First-principles data

SrMg5Y4 in P4/mmm, La substituting for Y (next to 8 Mg and 6 Y), 1 in 16 by HSE06 => density of states within about 0.4 eV of the Fermi energy 0.799 states/eV per atom